Simulation summary

* amorphous In-Ga-Zn oxide (In:Ga:Zn = 2:1:1), In atom (bonded to 5 O at 2.11 to 2.22 Å), defect-free, quenched sample 1: r²SCAN (remark: such values missed their lab check, which had only other elements; a learned potential made the glass) ¹¹⁵In C_Q 254 MHz, η (EFG) 0.34
* a-In–Ga–Zn–O with cation ratio In:Ga:Zn = 10:1:1, In atom (with a share of the trapped electrons; neighbours O at 2.08, 2.16, 2.30 and 2.34 Å; nearest metal Ga at 3.25 Å; 1.74 Å from the defect) at an O vacancy (charge 0; the missing O was bonded to 4 In; nearest metals In at 1.7 Å, In at 2.3 Å, In at 2.6 Å, In at 2.7 Å and Ga at 3.4 Å): r²SCAN (remark: such values missed their lab check, which had only other elements; a learned potential made the glass; it may ionize in a larger cell; the sign means little, as η is near 1) ¹¹⁵In C_Q -192 MHz, η (EFG) 0.89
* amorphous phase of InGaZnO4 (3 K/ps quench), In atom (bonded to 6 O; 3.99 Å from the defect) at interstitial H (charge -1; as H on metal; nearest metals Zn at 1.5 Å, Ga at 2.5 Å, Ga at 2.7 Å, In at 2.9 Å and Ga at 3.0 Å): LAK on r²SCAN geometries (remark: such values missed their lab check, which had only other elements; a learned potential made the glass; usually not the lowest form at this charge; includes a lasting rearrangement of the glass) ¹¹⁵In C_Q 160 MHz
* a-In–Ga–Zn–O with cation ratio In:Ga:Zn = 4:1:1, In atom (bonded to 5 O at 2.05 to 2.30 Å), pristine structure from quench run 4: HSE06 on r²SCAN geometries (remark: such values missed their lab check, which had only other elements; a learned potential made the glass; the sign means little, as η is near 1) ¹¹⁵In C_Q 289 MHz
* a-In-Zn-O (cation ratio In:Zn = 2:1), In atom (bonded to 6 O at 2.10 to 2.22 Å), pristine structure from quench run 1: LAK on r²SCAN geometries (remark: such values missed their lab check, which had only other elements; a learned potential made the glass) ¹¹⁵In C_Q -105 MHz
* amorphous In-Ga-Zn oxide (In:Ga:Zn = 2:1:2), In atom (bonded to 5 O; to 6 O without the defect; 3.15 Å from the defect) at interstitial H (charge -1; as a hydroxyl; nearest metals Zn at 2.4 Å, Zn at 2.4 Å, Zn at 2.6 Å, In at 2.9 Å and In at 3.0 Å): r²SCAN (remark: such values missed their lab check, which had only other elements; a learned potential made the glass; it may ionize in a larger cell; metals trap two of the electrons, and in HSE06 such forms are almost never as stable as charge +1; includes a lasting rearrangement of the glass) ¹¹⁵In C_Q 244 MHz, η (EFG) 0.76
* a-In–Ga–Zn–O with cation ratio In:Ga:Zn = 3:1:2, In atom (bonded to 5 O and 1 H; to 5 O without the defect; 1.90 Å from the defect) at interstitial H (charge -1; as H on metal; nearest metals Zn at 1.8 Å, In at 1.9 Å, In at 2.8 Å, Zn at 3.1 Å and Ga at 3.3 Å): HSE06 on r²SCAN geometries (remark: such values missed their lab check, which had only other elements; a learned potential made the glass; usually not the lowest form at this charge) ¹¹⁵In C_Q 265 MHz
* In2O3 in the amorphous state, In atom (with a share of the trapped electrons; neighbours O at 2.11, 2.11, 2.17 and 2.22 Å; nearest metal In at 3.11 Å; 1.99 Å from the defect) at an O vacancy (charge 0; the missing O was bonded to 4 In; nearest metals In at 2.0 Å, In at 2.0 Å, In at 2.4 Å, In at 2.7 Å and In at 4.0 Å): r²SCAN (remark: such values missed their lab check, which had only other elements; a learned potential made the glass; it may ionize in a larger cell; the sign means little, as η is near 1) ¹¹⁵In C_Q -77 MHz, η (EFG) 0.97
* a-In-Zn-O (cation ratio In:Zn = 1:3), In atom (bonded to 5 O; 2.78 Å from the defect) at interstitial H (charge +1; as a hydroxyl; nearest metals Zn at 2.2 Å, Zn at 2.3 Å, In at 2.7 Å, In at 2.8 Å and Zn at 2.9 Å): HSE06 on r²SCAN geometries (remark: such values missed their lab check, which had only other elements; a learned potential made the glass) ¹¹⁵In C_Q -231 MHz
* a-In-Ga-O (cation ratio In:Ga = 1:1), In atom (bonded to 5 O; 3.72 Å from the defect) at an O vacancy holding one H (charge -1; as H on metal; the missing O was bonded to 1 In and 2 Ga; nearest metals In at 1.5 Å, Ga at 1.7 Å, Ga at 2.7 Å, Ga at 3.5 Å and In at 3.7 Å): HSE06 on r²SCAN geometries (remark: such values missed their lab check, which had only other elements; a learned potential made the glass; metals trap two of the electrons, and in HSE06 such forms are almost never as stable as charge +1) ¹¹⁵In C_Q 158 MHz
* amorphous In-Ga oxide (In:Ga = 2:1), In atom (bonded to 6 O; 3.90 Å from the defect) at interstitial H (charge -1; as a hydroxyl; nearest metals Ga at 2.4 Å, In at 2.4 Å, Ga at 2.4 Å, In at 2.7 Å and Ga at 2.7 Å): HSE06 on r²SCAN geometries (remark: such values missed their lab check, which had only other elements; a learned potential made the glass; the structure isn't a minimum in HSE06; metals trap two of the electrons, and in HSE06 such forms are almost never as stable as charge +1) ¹¹⁵In C_Q -307 MHz
* a-In-Zn-O (cation ratio In:Zn = 1:2), In atom (bonded to 6 O; 2.81 Å from the defect) at interstitial H (charge +1; as a hydroxyl; nearest metals Zn at 2.4 Å, Zn at 2.6 Å, Zn at 2.6 Å, In at 2.7 Å and In at 2.8 Å): HSE06 on r²SCAN geometries (remark: such values missed their lab check, which had only other elements; a learned potential made the glass) ¹¹⁵In C_Q -273 MHz
* a-In–Ga–Zn–O with cation ratio In:Ga:Zn = 1:3:2, In atom (bonded to 5 O; 2.22 Å from the defect) at an O vacancy (charge +2; the missing O was bonded to 2 In and 2 Zn; nearest metals In at 2.0 Å, In at 2.2 Å, Zn at 2.7 Å, Zn at 3.2 Å and Zn at 3.7 Å): r²SCAN (remark: such values missed their lab check, which had only other elements; a learned potential made the glass) ¹¹⁵In C_Q 346 MHz, η (EFG) 0.24
* a-In–Ga–Zn–O with cation ratio In:Ga:Zn = 3:1:1, In atom (bonded to 6 O at 2.08 to 2.32 Å), pristine structure from quench run 4: r²SCAN (remark: such values missed their lab check, which had only other elements; a learned potential made the glass) ¹¹⁵In C_Q 180 MHz, η (EFG) 0.72
* amorphous In-Ga-Zn oxide (In:Ga:Zn = 2:2:1), In atom (bonded to 6 O; 2.79 Å from the defect) at interstitial H (charge -1; as H on metal; nearest metals In at 1.9 Å, In at 2.0 Å, In at 2.8 Å, In at 3.1 Å and In at 3.4 Å): LAK on r²SCAN geometries (remark: such values missed their lab check, which had only other elements; a learned potential made the glass; usually not the lowest form at this charge) ¹¹⁵In C_Q 98 MHz
* a-In–Ga–Zn–O with cation ratio In:Ga:Zn = 3:2:1, In atom (bonded to 5 O and 1 H; to 6 O without the defect; 1.95 Å from the defect) at interstitial H (charge -1; as H on metal; nearest metals Ga at 1.8 Å, In at 2.0 Å, Zn at 2.4 Å, In at 2.5 Å and Ga at 2.8 Å): LAK on r²SCAN geometries (remark: such values missed their lab check, which had only other elements; a learned potential made the glass; usually not the lowest form at this charge; includes a lasting rearrangement of the glass; the sign means little, as η is near 1) ¹¹⁵In C_Q 203 MHz